Crystal & Symmetry & Functional & Remark & Energy relative to the R3m structure [meV/atom] \\
\hline
InN & F-43m & revTPSS & doubtful: it includes the strain energy of another functional's geometry & 4.71 \\